First-principles data

At the PBEsol level, a substitutional B impurity at the Ni site in NiPt2Co3Fe2 (#5) (1 in 4) shows a substitutional energy of 1.2 eV. At the PBEsol level, Ta5Nb2Ni6 (R-3m) shows a C33 of 397.0 GPa, a C44 of 85.45 GPa, a νH of 0.305, an isotropic aggregate VP of 5.303 km/s, an isotropic aggregate VS of 2.810 km/s and an elastic-constant Debye temperature TD of 387.5 K. At the PBEsol level, a neutral V vacancy in K2VBr6 (Fm-3m) (36-atom cell) shows an electronic density of states near the Fermi level (within about 0.4 eV) of 0.734 states/eV per atom, a degree of spin polarisation around EF of -49.90 %, a net magnetic moment of the simulation cell (spin only) of 0.975 μB and a maximum site-projected spin moment of 0.576 μB. At the r2SCAN level, AlGaIrCa(11-20) surface (#160) (8.5 Å film) shows an electron work function of 4.1 eV. According to PBEsol, TiZrC(110) surface (#12) (12.2 Å film) has an electron work function of 3.1 eV. At the PBEsol level, Sc3MgS (#221) shows a νH of 0.225. At the PBEsol level, Cu6Au5Mn (#71) shows an E_form of 0.0 eV atom⁻¹. At the WC level, Ni2PtRu (#123) (remark: doubtful: it includes the strain energy of another functional's geometry) shows an E_form of 0.0 eV atom⁻¹. At the r2SCAN level, a neutral B interstitial in BaMgGa3 (I-4m2) (25-atom cell) shows an electronic density of states near the Fermi level (within about 0.4 eV) of 0.336 states/eV per atom. According to TASK, BaNiGa2 (Cmcm) has a theoretical bandgap of 0.0 eV. At the LDA level, the (100) surface of UCuSb2 (P4/nmm) (4.3 Å film) (remark: doubtful: it includes the strain energy of another functional's geometry) shows a surface energy γ of 1.1 J m-2. According to rigid-ion Morse (force field), the (001) surface of monoclinic GeO2 (P21/c) (7.0 Å film) has a surface energy γ of 2.0 J m-2.